Crystal & Symmetry & Functional & Result \\
\hline
Mn3Ba4SiO12 & R-3m, rhombohedral & r2SCAN meta-GGA & mass density 6.25 g/cm^3; decomposition energy (negative if stable) 73 meV/atom; E_coh per atom 5.53 eV per atom \\
Ba18Dy7Ga5O36 & P-3 & HSE06 hybrid DFT & mass density 6.99 g/cm^3; decomposition energy (negative if stable) 40 meV/atom \\